Calculated properties

Compound, Space group, Case, Theory, Remark, Free-to-bound emission linewidth at 0 K (electron capture in charge state +4) [eV]
monoclinic hafnium(IV) oxide, No. 14, "Ti_i, net spin moment: 0 μB for charge +4, 1 μB for charge +3", HISS, such values missed their lab check, 0.52